DFT results

We ran r2SCAN+U, scaled to measurement on ordered MgTe0.5S0.5 [#122] (ion: Mn2+, site: Mg) and found that its Mn²⁺ luminescence energy from r2SCAN+U is 2.288 eV. When ordered Mg0.5Cd0.5Br2 [#166] is calculated with r2SCAN+U, scaled to measurement, the Mn²⁺ luminescence energy from r2SCAN+U is 2.00 eV.